With r2SCAN meta-GGA, we obtain for indium orthovanadate-III a shear modulus G of 45 GPa and a modulus of elasticity of 116 GPa. Calculations on Ba₂Fe₃NaO₇ in P-42₁m, no. 113 with r2SCAN+U yield a shear modulus G of 32 GPa and a modulus of elasticity of 87 GPa. With r2SCAN meta-GGA, we obtain for O₆RuSb₂ in P4₂/mnm, no. 136 a shear modulus G of 86 GPa and a modulus of elasticity of 225 GPa. With r2SCAN meta-GGA, we obtain for GeVZr in P-62m, no. 189 a shear modulus G of 84 GPa and a modulus of elasticity of 208 GPa. Calculations on Ir₃La₃O₁₁ in Pn-3, no. 201 with r2SCAN meta-GGA yield a shear modulus G of 57 GPa and a modulus of elasticity of 153 GPa. Calculations on C₃Mn₂V₂ in R-3m, no. 166 with r2SCAN meta-GGA yield a shear modulus G of 151 GPa and a modulus of elasticity of 372 GPa. With r2SCAN meta-GGA, we obtain for NiPd11Tl4H3 in Pmmm a shear modulus G of 49 GPa and a modulus of elasticity of 131 GPa. With r2SCAN meta-GGA, we obtain for BaB8 in Im-3m a shear modulus G of 128 GPa and a modulus of elasticity of 299 GPa. Calculations on CoMnP in Pnma, no. 62 with r2SCAN meta-GGA yield a shear modulus G of 114 GPa and a modulus of elasticity of 281 GPa. With r2SCAN+rVV10, we obtain for Na3Cd4VS8 in P-4 a shear modulus G of 9 GPa and a modulus of elasticity of 24 GPa. Calculations on CuFeO(AsO4) in C2/c with r2SCAN meta-GGA yield a shear modulus G of 57 GPa and a modulus of elasticity of 148 GPa. With r2SCAN meta-GGA, we obtain for MoC (molybdenum monocarbide) in Amm2, no. 38 a shear modulus G of 252.3 GPa and a modulus of elasticity of 616 GPa. With r2SCAN meta-GGA, we obtain for C₄Mo₃Ti in R-3m, no. 166 a shear modulus G of 235 GPa and a modulus of elasticity of 572 GPa. With r2SCAN meta-GGA, we obtain for AgCl₅Li₂Na₂ in Immm, no. 71 a shear modulus G of 17 GPa and a modulus of elasticity of 43 GPa. Calculations on Cr4TcMn5H10 in P4/mmm with r2SCAN meta-GGA yield a shear modulus G of 121 GPa and a modulus of elasticity of 288 GPa. Calculations on CoSbTe in Pmn2₁, no. 31 with r2SCAN meta-GGA yield a shear modulus G of 72 GPa and a modulus of elasticity of 174 GPa.